Calculated properties

[r²SCAN] ScZrBe2C2 (space group P-6m2): ρ(300 K) = 16.2 uOhm cm
[PBEsol] NaAuCd₄As₂ (space group R3̄m): ρ(300 K) = 18.4 uOhm cm